Simulation summary

Cd₃SbI₃ [Pm, monoclinic] by r2SCAN+rVV10 → density-of-states mass of the electrons 0.19 mₑ, electron mass in the lightest direction 0.17 mₑ, electron mass in the heaviest direction 0.24 mₑ, electrons' distance to the next band at their edge 0.58 eV, density-of-states mass of the holes 0.76 mₑ, hole mass in the lightest direction 0.13 mₑ
RbZnSb [P6₃/mmc, hexagonal], temperature: 300 by self-consistent phonons (a learned potential corrected by r2SCAN+rVV10, on DFT's structure as the potential relaxed it when warm) → temperature from which it is stable by SCPH in a potential corrected to r2SCAN 0.0 K
ZrTi₂S₆ [C2/m, monoclinic] by HSE06 → calculated band gap 1.09 eV
LiSH [R3m, rhombohedral] by HSE06 → calculated least direct gap 5.01 eV
Cs₂NaGaP₂ [Ibam, orthorhombic], gap: HSE06, wavelength: 589, thickness: 500 by an independent-particle absorption spectrum (r2SCAN, shifted to HSE06's gap) → calculated height of the onset of absorption above the band gap 0.22 eV, spread of the onset of absorption between polarisations 0.33 eV, absorption coefficient at 589 nm 0.00 per μm, limiting solar efficiency of a film 500 nm thick 13.6 %, refractive index at 589 nm 2.84, birefringence at 589 nm 0.271
Lu₂SnC [P6₃/mmc, hexagonal] by PBEsol, at 300 K with vibrations → volume at 300 K with vibrations by PBEsol 20.17 Å³ per atom
CuGaTe₂ [P-4m2, tetragonal] by HSE06 → calculated band gap 0.69 eV; vs experiment: CuGaTe2 (phase not stated): band gap = 1.23 eV (298 K, direct)
KNa₂Mg₂Sb₄ [P4/nmm, tetragonal] by r²SCAN → formation energy -0.51 eV/atom